Computed values

| Crystal | Space group | Functional | Result |
|---|---|---|---|
| HgZnTe2 | Cm | r²SCAN+rVV10 | m*_DOS (electrons) 0.051 m0; electron effective density of states (Nc) at 300 K 2.9e+17 cm^-3; energy difference between the first and second conduction bands 0.74 eV; hole effective mass 0.36 m0; m*_DOS,h 0.60 m0; VB effective density of states at 300 K 1.2e+19 cm^-3 |
| SrNiAlSi2 (strontium nickel aluminum silicide) | I-4m2 | DFT (r2SCAN) | magnitude of e²qQ/h at the Ni site 1.60 MHz; highest NQR transition frequency for Ni 0.798 MHz; Vzz at the Al nucleus -1.14 ×10²¹ V/m²; electric field gradient asymmetry η at the aluminum nucleus 0.00; magnitude of e²qQ/h at the Al site 4.06 MHz; highest NQR transition frequency for Al 1.22 MHz |
| MgCdSn2As4 (magnesium cadmium tin arsenide) | I-4 | r²SCAN+rVV10 | m*_DOS (electrons) 0.053 m0; electron effective density of states (Nc) at 300 K 3.1e+17 cm^-3; energy difference between the first and second conduction bands 1.09 eV; hole effective mass 0.45 m0; m*_DOS,h 0.68 m0; VB effective density of states at 300 K 1.4e+19 cm^-3 |
| SrCdBi2 intermetallic | I4/mmm | r²SCAN+rVV10 | reflectivity for light of wavelength 450 nm 56 %; reflectivity for light of wavelength 550 nm 44 %; reflectivity for light of wavelength 633 nm 41 %; reflectivity for light of wavelength 650 nm 39 % |